compound  case  theory  remark  result
reaction SiF3N(CH3)2* → N(CH3)2* + SiF3* on Si-terminated PtSi(011) (axes b < a < c)  -  rev-vdW-DF2  not checked against measurements  reaction energy (each species adsorbed separately) -0.80 eV
breakdown of MoO2(C2H5)I already adsorbed on molybdenum (110) into MoO2I* and C2H5*  -  RPBE//rev-vdW-DF2  this method puts whole depositions too far uphill; a bond is so stretched that an adsorbate may be little more than its pieces  reaction energy (each species adsorbed separately) -0.40 eV
elementary step H2O* → OH* + H* on O-covered Ru(0001) with 11.8 preadsorbed O atoms per nm²  1.02 nm² cell  RPBE//rev-vdW-DF2  not checked against measurements; the layer rearranges into a higher form than its reference, and a lower one may exist  reaction energy (each species adsorbed separately) 1.10 eV
otherwise clean GaP(001)-2×4 with mixed dimers  reaction H* + H* → H2(g) (recombinative desorption) at the two atoms of one dimer (Ga-H and P-H), 2.36 nm² cell  RPBE//r²SCAN+rVV10  not checked against measurements; the surface rearranged as it relaxed  reaction energy (to the separated products) 0.28 eV; reaction energy (to the adsorbed products, before desorption) 0.32 eV; desorption energy of the gaseous product -0.04 eV
elementary step AlH2I* → AlH2* + I* on the Al-terminated (110) surface of γ-TiAl  -  rev-vdW-DF2  this method puts whole depositions too far uphill; a bond is so stretched that an adsorbate may be little more than its pieces  reaction energy (each species adsorbed separately) 0.37 eV
CHNH* → HCN* + H* on Al/Rh-terminated RhAl(110)  -  RPBE//rev-vdW-DF2  not checked against measurements  reaction energy (each species adsorbed separately) 0.22 eV
the reaction Rh(EtCp)* → Rh(cyclo[C(CHCH3)CHCHCHCH])* + H* on Rh(111)  -  RPBE//rev-vdW-DF2  this method puts whole depositions too far uphill  reaction energy (each species adsorbed separately) 0.58 eV
amorphous SiBCN with 8 at.% H (Si28B24N54C8H10 model)  reaction Si-C + H2O → Si-OH + H-C of one molecule with one Si-C bond, at one 1.82 Å bond picked for a low transition state, with the attacked Si bonded to 3 N and 1 C, and the leaving C to 1 B and 2 Si at angles of 106° and 133° to the bond  PBE0-D3(BJ) on r²SCAN+rVV10 geometries  the same calculation in r2SCAN+rVV10 missed its lab check on reaction energies; the glass is a bond-switching model; other bonds change too; this glass's gap and easiest reactions may be those of defects; the attacked bond doesn't fully break; counted from a lower form of the glass  reaction energy (from the free gas and the empty glass, negative if favourable) -0.74 eV
otherwise Cl-terminated Ge(001)-(2×1)  reaction H* + H* → H2(g) (recombinative desorption) at the two atoms of one dimer (Ge-H and Ge-H), 2.56 nm² cell  r²SCAN+rVV10  not checked against measurements  reaction energy (to the separated products) 1.41 eV; reaction energy (to the adsorbed products, before desorption) 1.31 eV; desorption energy of the gaseous product 0.11 eV
bare Pt(111)  reaction Ru(chd)(CO)3 → RuC9H8O3* (in which its Ru-C bond parts; Ru(chd)(CO)3 = tricarbonyl(1,3-cyclohexadiene)ruthenium), 1.07 nm² cell  optB88-vdW//r²SCAN+rVV10  not checked against measurements; its electronic state is in doubt  reaction energy (from the separated reactants to the adsorbed products) -2.39 eV
SiFN(CH3)2_ads → SiN(CH3)2_ads + F_ads on silicon-terminated TaSi2(10-12)  -  optB88-vdW//rev-vdW-DF2  not checked against measurements  reaction energy (each species adsorbed separately) 0.22 eV
bare β-Ga2O3(010)  ligand transfer O* + NbF5 → O-NbF4* + F*, which hands F to a top Ga atom (originally bonded to 3 O), 1.37 nm² cell  rev-vdW-DF2//r²SCAN+rVV10  not checked against measurements; other bonds change too; the surface is metastable, as it has a lower form  reaction energy (from the separated reactants to the product, at the best site found) -4.01 eV
the reaction Al(CH2CHCH2)I* → AlI* + CH2CHCH2* on Al/Ni-terminated NiAl(110)  -  rev-vdW-DF2  this method puts whole depositions too far uphill  reaction energy (each species adsorbed separately) 0.28 eV
amorphous HfO2 surface bearing 6.7 OH groups per nm²  reaction O-H* + Ru(EtCp)(NC4H4) → O-Ru(NC4H4)* + EtCpH (Ru(EtCp)(NC4H4) = (ethylcyclopentadienyl)(pyrrolyl)ruthenium), 1.19 nm² cell  HSE06-D3(BJ)//r²SCAN+rVV10  not checked against measurements; one patch of a glass that a learned potential made  reaction energy (from the separated reactants to the adsorbed products) -0.22 eV; reaction energy (from the separated reactants to the separated products) 0.91 eV; desorption energy of the gaseous product 1.13 eV
organosilicate glass (SiCOH) with CH2 as a quarter of its bridges (modelled as Si32C16O48H32)  reaction Si-O + H2O → Si-OH + H-O of one molecule with one Si-O bond, mean over 3 typical bonds  r²SCAN+rVV10  this method missed its lab check on reaction energies; the glass is a bond-switching model  reaction energy (from the free gas and the empty glass, negative if favourable) 0.73 eV
decomposition of adsorbed NH to H and N adatoms over Ru/Si-terminated RuSi(110) (CsCl prototype)  -  RPBE//rev-vdW-DF2  not checked against measurements  reaction energy (each species adsorbed separately) 0.66 eV
the reaction Mo(NH2)Cl4* → MoCl4* + NH2* on Mo/N-terminated β-Mo2N(001)  -  RPBE//rev-vdW-DF2  this method puts whole depositions too far uphill  reaction energy (each species adsorbed separately) -0.04 eV
beta-Si3N4 (0001) with 6.0 OH and 6.0 NH groups per nm²  reaction O-[C3H9Si]* + MoO2Cl2 → O-MoOCl2(O[C3H9Si])* at a full inhibitor layer of (dimethylamino)trimethylsilane (bound by SiMe3(NMe2) + H* → SiC3H9* + C2H7N; 2.0 per nm²), less one molecule per cell,, 1.50 nm² cell  rev-vdW-DF2//r²SCAN+rVV10  not checked against measurements; the slab has a lower form  reaction energy (from the separated reactants to the adsorbed products) -0.28 eV
CH2C(ads) → CH2(ads) + C(ads) on Cu(111)  -  optB88-vdW//rev-vdW-DF2  not checked against measurements  reaction energy (each species adsorbed separately) 2.44 eV
bare Co(0001)  reaction CoCp2 → Co(C5H5)* + C5H5* (CoCp2 = bis(cyclopentadienyl)cobalt) at a full inhibitor layer of (dimethylamino)trimethylsilane (bound by SiMe3(NMe2) → SiC5H14N* + ½ H2; 2.0 per nm²), less one molecule per cell,, 1.47 nm² cell  optB88-vdW//r²SCAN+rVV10  not checked against measurements; the inhibitors move aside, over an unknown barrier  reaction energy (from the separated reactants to the adsorbed products) -2.13 eV
reaction Co(C2H5)Cl* + H* → CoCl* + C2H6* on the Al/Co-terminated CoAl(110) surface  -  optB88-vdW//rev-vdW-DF2  this method puts whole depositions too far uphill; the program warned about an electronic state  reaction energy (each species adsorbed separately) -0.12 eV
the reaction CH3Cl* → CH3* + Cl* on Si-terminated tetragonal WSi2(112)  -  optB88-vdW//rev-vdW-DF2  not checked against measurements  reaction energy (each species adsorbed separately) -2.49 eV
surface reaction CHNH(a) → CNH(a) + H(a) on the Si termination of HfSi(210) (unit cell axes b < c < a)  -  r²SCAN+rVV10//rev-vdW-DF2  not checked against measurements  reaction energy (each species adsorbed separately) 0.44 eV
amorphous SiO2 with 4.1 × 10¹⁴ Si-CH3 groups/cm²  etch step (*O)2Si(CH3)2 + HF(g) → (*O)SiF(CH3)2 + *OH (HF breaking the Si-O back bond), at the Si that starts bonded to O at 1.64, O at 1.65, C at 1.84 and C at 1.85 Å, whose 1.65 Å bond breaks, 1.45 nm² cell  HSE06-D3(BJ)//r²SCAN+rVV10 with a CCSD(T) cluster correction  not checked against measurements; may include the release of crowding strain; one patch of a glass that a learned potential made; one site of one small amorphous model  reaction energy (from the separated reactants to the product) -0.22 eV
SiCl2I2_ads → SiClI2_ads + Cl_ads on silicon-terminated NiSi2(111)  -  rev-vdW-DF2  not checked against measurements  reaction energy (each species adsorbed separately) -1.17 eV
formation of CH3* and NH2* from CH3NH2* on (021)-oriented C49-TiSi2 with silicon termination (axis convention a < c < b)  -  optB88-vdW//rev-vdW-DF2  not checked against measurements  reaction energy (each species adsorbed separately) -1.66 eV
Al(CH3)3I(ads) → Al(CH3)2I(ads) + CH3(ads) on Al-terminated theta-CuAl2(001)  -  RPBE//rev-vdW-DF2  this method puts whole depositions too far uphill  reaction energy (each species adsorbed separately) -0.43 eV
I abstraction from adsorbed cyclo[CH(SiI2)CHCHCHCH] giving adsorbed cyclo[CH(SiI)CHCHCHCH] and adsorbed I on Ni-terminated δ-Ni2Si(100) (b < a < c setting)  -  RPBE//rev-vdW-DF2  not checked against measurements  reaction energy (each species adsorbed separately) -0.33 eV
reaction MoH2* + H* → MoH* + H2* on Si-terminated Mo3Si(110)  -  r²SCAN+rVV10//rev-vdW-DF2  this method puts whole depositions too far uphill  reaction energy (each species adsorbed separately) 0.01 eV
the reaction CH3N(C)CH2C(CH)O* → CH3N(C)CH2CO* + CH* on Ni(111)  -  RPBE//rev-vdW-DF2  not checked against measurements  reaction energy (each species adsorbed separately) -0.09 eV
elementary step *EtCp → *cyclo[C(CHCH3)CHCHCHCH] + *H over Ir(111)  -  optB88-vdW//rev-vdW-DF2  not checked against measurements  reaction energy (each species adsorbed separately) -0.50 eV
OH-terminated a-WO3 (4.1 OH/nm²) as a model for tungsten native oxide  reaction [C4H9O3P]H* + MoCl5 → [C4H9O3P]MoCl4* + HCl at a full inhibitor layer of butylphosphonic acid (bound by BuPO3H2 + OH* → PC4H10O3* + H2O; 1.4 per nm²), 1.46 nm² cell  r²SCAN+rVV10  not checked against measurements; a chelated product may be lower; one patch of a glass that a learned potential made  reaction energy (from the separated reactants to the separated products) 0.41 eV